a (001)-oriented MgNi₃O₇ surface (No. 2) (without spin polarization) was studied in r2SCAN meta-GGA (remark: may be polar), where its surface formation energy equals 0.72 J/m2.
a (310)-oriented SnGe₂O₆ surface (No. 60) was studied in r2SCAN meta-GGA, where its surface formation energy equals 1.45 J/m2.
Within r²SCAN+rVV10, a (012)-oriented Pd₂Pt surface (No. 71) is found to have a surface formation energy of 2.09 J/m2.
Within r²SCAN+rVV10, a (001)-oriented silver thiophosphate surface (No. 8) is found to have a surface formation energy of 0.45 J/m2.